Computed values

Q: What does r2SCAN+rVV10 with HSE06 band edges give for the TaC(100)/1L MoSSe (Se side down) contact (remark: this method failed a lab check: a barrier's change between two contacts, against spectra)?
A: The φBn is 0.383 eV and the φBp is 1.565 eV.

Task: estimate the r2SCAN with HSE06 band edges result for FeB in contact with ZnO(000-1) (remark: this method failed its lab check).
Answer: φBn 0.09 eV and φBp 2.41 eV

Q: What does r2SCAN+rVV10 with HSE06 band edges give for Pbcn W2C(101) on P-3m1 Pr2O2Se(0001) (remark: this method failed a lab check: a barrier's change between two metals on one substrate; 4f levels left out)?
A: The φBn is 0.95 eV and the φBp is 2.05 eV.

Task: estimate the r2SCAN with HSE06 band edges result for ScAg in contact with α-Ga2O3(0001) (remark: this method failed its lab check).
Answer: φBn -0.23 eV and φBp 4.86 eV

Task: estimate the r2SCAN with hybrid band edges result for amorphous Si0.6Sr0.4O0.97N0.42 on 4H-SiC (remark: a learned potential made the glass; this method failed a lab check: barrier for electrons).
Answer: CBO (insulator minus the semiconductor) 1.393 eV

Q: What does r2SCAN with HSE06 band edges give for W in contact with CdSe(10-10) (remark: this method failed a lab check: a barrier's change between two contacts on one III–V crystal; this method failed a lab check: a barrier's change between two nitrides or other such compounds on Si or Ge)?
A: The φBn is -0.35 eV and the φBp is 1.77 eV.

Q: What does r2SCAN+rVV10 with HSE06 band edges give for HoS(100) [Fm-3m] on a LaTaO4(100) [P21/c] substrate (remark: this method failed a lab check: a barrier's change between two metals on one substrate; 4f levels left out)?
A: The φBn is 0.18 eV and the φBp is 4.82 eV.

Task: estimate the r2SCAN with HSE06 band edges result for NbO in contact with AlGaSb2(110) (remark: this method failed its lab check).
Answer: φBn 0.70 eV and φBp 0.15 eV

Q: What does r2SCAN with HSE06 band edges give for NbN in contact with O-terminated diamond(001) (remark: this method failed its lab check)?
A: The φBn is 3.28 eV and the φBp is 2.02 eV.

Task: estimate the r2SCAN+rVV10 with HSE06 band edges result for WN(10-10) [P-6m2] on a KGa3(112) [I-4m2] substrate (remark: this method failed a lab check: a barrier's change between two metals on one substrate).
Answer: φBn 0.41 eV and φBp 0.11 eV

Task: estimate the r2SCAN+rVV10 with HSE06 band edges result for NiSb2(110) [Pnnm] on an As2O5(101) [P212121] substrate (remark: this method failed a lab check: a barrier's change between two metals on one substrate).
Answer: φBn 0.44 eV and φBp 3.35 eV

Q: What does r2SCAN+rVV10 with HSE06 band edges give for TaN(100) [Fm-3m] on a LiNbO3(11-20) [R3c] substrate (remark: this method failed a lab check: a barrier's change between two metals on one substrate)?
A: The φBn is 0.60 eV and the φBp is 4.44 eV.

Q: What does r2SCAN+rVV10 with HSE06 band edges give for MgAu(100) [Pm-3m] on a MgMoO4(110) [C2/m] substrate (remark: this method failed a lab check: a barrier's change between two metals on one substrate)?
A: The φBn is 0.52 eV and the φBp is 4.59 eV.

Task: estimate the r2SCAN+rVV10 with HSE06 band edges result for monolayer WSe2 on Zn(0001) (remark: this method failed a lab check: a barrier's change between two contacts, against spectra).
Answer: φBn 0.767 eV and φBp 0.982 eV

Task: estimate the r2SCAN+rVV10 with HSE06 band edges result for MgAg(110) [Pm-3m] on a Na3P(10-11) [P63/mmc] substrate (remark: this method failed a lab check: a barrier's change between two metals on one substrate).
Answer: φBn -0.06 eV and φBp 1.22 eV

Q: What does r2SCAN+rVV10 with HSE06 band edges give for the interface between Pt(001) and X2 oxyorthosilicate-type Y2SiO5(−111)?
A: The φBn is 3.65 eV.